Simulation summary

Ta2Si6C7Ge (R3m)
functional: PET-OMAD-S (machine-learned potential)
lowest zone-center optical phonon frequency (negative if imaginary): 40.41 cm⁻¹